RPBE//rev-vdW-DF2 run on cleavage of N₂O* into N₂* and O* on the (0001) face of ruthenium predosed with 1.9 chd per square nanometre, 1.59 nm² cell, chd: 1,3-cyclohexadiene finished: activation barrier from the adsorbed reactant = 0.20 eV, reverse activation barrier from the separately adsorbed products = 2.97 eV, energy of the transition state relative to the gas-phase reactant = -0.19 eV
rev-vdW-DF2 run on IrCl₃* → IrCl₂* + Cl* on Ir(111) precovered with 4.8 C₂H₅/nm², cell cross-section 1.03 nm^2 (remark: this method missed its lab check on clean surfaces' barriers; the layer rearranges into a higher form than its reference, and a lower one may exist) finished: activation barrier from the adsorbed reactant = 0.35 eV, energy of the transition state relative to the gas-phase reactant = -3.32 eV, energy of the transition state less that on the clean surface, both relative to the gas = 1.01 eV
RPBE//rev-vdW-DF2 run on the reaction CH3CH2OH* → CH3CH2O* + H* on Rh(111) precovered with 3.0 CH2CHCH2 per nm², 1.01 nm² cell (remark: the reactant is unbound in this method, so this means little) finished: activation barrier from the adsorbed reactant = 1.01 eV